Zn₃Ge (Immm) was studied in PBEsol, where its formation energy equals 0.13 eV per atom.